{"compound": "(2×1)-reconstructed Si(100) surface with each dimer atom capped by a single H", "system": "band of the O-C stretch of CH3 bonded to O (mixed with the skeletal bend at Si bonded to C, two O and Si; 3 modes per cell) at the reacting site after the step Si-H* + Si(nPr)(OMe)3 → Si-Si(nPr)(OMe)2* + MeOH, 1.2 nm² cell", "method": "rev-vdW-DF2", "remark": "not checked against measurements; the product may have lower forms", "infrared intensity (per cell, field normal to the surface) [km/mol]": 39}
{"compound": "(0001) face of beta-Si3N4 carrying 6.0 NH2 sites and 6.0 NH sites per nm²", "system": "band of the scissor of NH2 bonded to Si (2 modes per cell) at the reacting site before the step N-H* + SiH3(NiPr2) → N-SiH3* + HNiPr2, 1.5 nm² cell", "method": "r2SCAN+rVV10", "remark": "not checked against measurements", "infrared intensity (per cell, field normal to the surface) [km/mol]": 61}